{"formula": "initially clean anatase TiO2(101) after substitution of 0.9 O atoms per nm², each by 2 F", "case": "1.16 nm² supercell", "xc": "r²SCAN+rVV10", "remark": "from a provisional projection", "bond-averaged F-Ti ICOHP for added F atoms with Ti coordination number 2 [eV]": -3.22, "average covalent bond order ICOBI between F and Ti for newly added F bonded to 2 Ti": 0.39}
{"formula": "TiN(111), with a full layer of O in the places of the next N, after adsorbing 12.9 F per nm²", "case": "0.93 nm² supercell", "xc": "r²SCAN+rVV10", "remark": "a rebuilt layer, which a real surface needn't reach; from a provisional projection", "bond-averaged F-Ti ICOHP for added F atoms with Ti coordination number 1 [eV]": -6.55, "average covalent bond order ICOBI between F and Ti for newly added F bonded to 1 Ti": 1.00}